DFT results

Compound	Space group	Case	Theory	Result
Na2YBiTe3Se	Pm, monoclinic	(010)-plane biaxial strain: -1%	DFT (PBEsol)	volume 29.6 Å³/atom
WMo2Ta	P4/mmm, tetragonal	-	PET-OMAD-S (machine-learned potential)	elastic constant C44 78.74 GPa; Poisson's ratio (Hill average) 0.335; longitudinal speed of sound in a polycrystal 5.045 km/s; transverse speed of sound in a polycrystal 2.511 km/s; elastic Debye temperature 333.6 K